Calculated properties

1. amorphous In-Ga oxide (In:Ga = 2:1), O atom (bonded to 2 In and 2 Ga; 3.15 Å from the defect) at an O vacancy (charge 0; the missing O was bonded to 2 In and 1 Ga; nearest metals Ga at 1.5 Å, In at 1.9 Å, In at 2.4 Å, In at 3.2 Å and Ga at 3.3 Å): HSE06 on r2SCAN geometries (remark: such values missed their lab check; a learned potential made the glass) ¹⁷O quadrupole coupling constant (C_Q) 4.96 MHz
2. amorphous Ga₂O₃ (a-Ga₂O₃), O atom (bonded to 3 Ga at 1.84 to 2.20 Å), pristine structure from quench run 5: r2SCAN with semicore states (remark: such values missed their lab check; a learned potential made the glass) ¹⁷O quadrupole coupling constant (C_Q) 4.66 MHz
3. amorphous In-Ga-Zn oxide (In:Ga:Zn = 2:1:1), O atom (bonded to 1 In, 1 Ga and 2 Zn; 3.00 Å from the defect) at an O vacancy with one H 2.3 Å away (charge -1; as H on metal; the missing O was bonded to 1 In, 1 Ga and 1 Zn; the metals nearest to the vacant site are Ga at 1.6 Å, In at 1.8 Å, Zn at 2.6 Å, Zn at 2.9 Å and Ga at 3.4 Å): HSE06 on r2SCAN geometries (remark: such values missed their lab check; a learned potential made the glass; metals trap two of the electrons, and in HSE06 such forms are almost never as stable as charge +1; the sign means little, as η is near 1) ¹⁷O quadrupole coupling constant (C_Q) 2.82 MHz
4. amorphous In-Ga-Zn-O (In:Ga:Zn = 3:1:1), O atom (bonded to 2 In, 1 Ga and 1 Zn; 2.55 Å from the defect) at an O vacancy with one H 2.9 Å away (charge -1; as H on metal; the missing O was bonded to 2 In, 1 Ga and 1 Zn; the metals nearest to the vacant site are Ga at 1.4 Å, In at 2.0 Å, In at 2.2 Å, Zn at 2.4 Å and Ga at 3.2 Å): HSE06 on r2SCAN geometries (remark: such values missed their lab check; a learned potential made the glass; the structure isn't a minimum in HSE06; it may ionize in a larger cell; metals trap two of the electrons, and in HSE06 such forms are almost never as stable as charge +1) ¹⁷O quadrupole coupling constant (C_Q) 2.44 MHz
5. a-InZnO (In:Zn = 1:5), O atom (bonded to 1 In and 3 Zn; 3.05 Å from the defect) at interstitial H (charge -1; as a hydroxyl; nearest metals Zn at 2.4 Å, Zn at 2.4 Å, Zn at 2.6 Å, Zn at 2.8 Å and In at 2.9 Å): r2SCAN meta-GGA (remark: such values missed their lab check; a learned potential made the glass; it may ionize in a larger cell; metals trap two of the electrons, and in HSE06 such forms are almost never as stable as charge +1) ¹⁷O quadrupole coupling constant (C_Q) -3.47 MHz, EFG tensor asymmetry 0.80
6. amorphous In-Ga-Zn-O (In:Ga:Zn = 1:4:1), O atom (bonded to 3 Ga; 3.14 Å from the defect) at interstitial H (charge -1; as H on metal; nearest metals Zn at 1.8 Å, In at 1.9 Å, Ga at 2.9 Å, Zn at 2.9 Å and In at 3.1 Å): LAK on r2SCAN geometries (remark: such values missed their lab check; a learned potential made the glass; usually not the lowest form at this charge) ¹⁷O quadrupole coupling constant (C_Q) 3.94 MHz
7. a-InZnO (In:Zn = 5:1), O atom (bonded to 4 In at 2.07 to 2.22 Å), pristine structure from quench run 7: LAK on r2SCAN geometries (remark: such values missed their lab check; a learned potential made the glass; the sign means little, as η is near 1) ¹⁷O quadrupole coupling constant (C_Q) 2.34 MHz
8. a-GaZnO (Ga:Zn = 1:1), O atom (bonded to 1 Ga and 3 Zn; 3.62 Å from the defect) at an O vacancy holding one H (charge +1; as H on metal; the missing O was bonded to 2 Ga and 1 Zn; nearest metals Zn at 1.9 Å, Ga at 2.0 Å, Ga at 3.1 Å, Zn at 3.3 Å and Zn at 3.5 Å): r2SCAN meta-GGA (remark: such values missed their lab check; a learned potential made the glass) ¹⁷O quadrupole coupling constant (C_Q) 4.51 MHz, EFG tensor asymmetry 0.56
9. amorphous In-Ga-Zn-O (In:Ga:Zn = 5:1:6), O atom (bonded to 3 In; 3.03 Å from the defect) at an O vacancy (charge +2; the missing O was bonded to 3 In; nearest metals In at 2.1 Å, In at 2.3 Å, In at 2.4 Å, In at 3.0 Å and In at 3.2 Å): LAK on r2SCAN geometries (remark: such values missed their lab check; a learned potential made the glass) ¹⁷O quadrupole coupling constant (C_Q) 5.38 MHz
10. amorphous In-Ga-Zn-O (In:Ga:Zn = 1:3:2), O atom (bonded to 1 In and 2 Zn at 1.82 to 2.12 Å), pristine structure from quench run 8: r2SCAN with semicore states (remark: such values missed their lab check; a learned potential made the glass) ¹⁷O quadrupole coupling constant (C_Q) -2.57 MHz
11. amorphous Ga-Zn oxide (Ga:Zn = 1:2), O atom (bonded to 5 Zn at 1.96 to 2.26 Å), defect-free, quenched sample 5: r2SCAN with semicore states (remark: such values missed their lab check; a learned potential made the glass) ¹⁷O quadrupole coupling constant (C_Q) -1.46 MHz
12. a-InZnO (In:Zn = 1:2), O atom (bonded to 1 In and 3 Zn at 1.90 to 2.35 Å), pristine structure from quench run 5: LAK on r2SCAN geometries (remark: such values missed their lab check; a learned potential made the glass) ¹⁷O quadrupole coupling constant (C_Q) -1.28 MHz
13. amorphous In-Ga-Zn oxide (In:Ga:Zn = 2:3:1), O atom (bonded to 2 In and 2 Ga; 2.66 Å from the defect) at an O vacancy (charge 0; the missing O was bonded to 1 In and 2 Ga; nearest metals In at 1.3 Å, Ga at 1.8 Å, Ga at 2.4 Å, In at 3.3 Å and Zn at 3.5 Å): r2SCAN meta-GGA (remark: such values missed their lab check; a learned potential made the glass; the sign means little, as η is near 1) ¹⁷O quadrupole coupling constant (C_Q) -2.63 MHz, EFG tensor asymmetry 0.96
14. a-InGaO (In:Ga = 1:5), O atom (bonded to 1 In and 2 Ga; 3.50 Å from the defect) at interstitial H (charge -1; as a hydroxyl; nearest metals Ga at 2.2 Å, Ga at 2.4 Å, In at 2.7 Å, In at 3.0 Å and Ga at 3.2 Å): LAK on r2SCAN geometries (remark: such values missed their lab check; a learned potential made the glass; metals trap two of the electrons, and in HSE06 such forms are almost never as stable as charge +1; includes a lasting rearrangement of the glass) ¹⁷O quadrupole coupling constant (C_Q) 3.83 MHz
15. amorphous InGaZnO₄ cooled from the melt at 3 K/ps, O atom (bonded to 3 In and 1 Zn; 3.50 Å from the defect) at an O vacancy holding one H (charge -1; as H on metal; the missing O was bonded to 1 In, 1 Ga and 1 Zn; nearest metals Ga at 1.6 Å, In at 1.9 Å, Zn at 1.9 Å, Ga at 3.2 Å and In at 3.5 Å): LAK on r2SCAN geometries (remark: such values missed their lab check; a learned potential made the glass; metals trap two of the electrons, and in HSE06 such forms are almost never as stable as charge +1; includes a lasting rearrangement of the glass; the sign means little, as η is near 1) ¹⁷O quadrupole coupling constant (C_Q) 2.10 MHz
16. a-InGaO (In:Ga = 1:2), O atom (bonded to 1 In and 2 Ga; 3.91 Å from the defect) at an O vacancy (charge +2; the missing O was bonded to 2 In and 1 Ga; nearest metals Ga at 2.0 Å, In at 2.1 Å, In at 2.5 Å, In at 3.0 Å and In at 3.2 Å): r2SCAN meta-GGA (remark: such values missed their lab check; a learned potential made the glass) ¹⁷O quadrupole coupling constant (C_Q) 3.92 MHz, EFG tensor asymmetry 0.49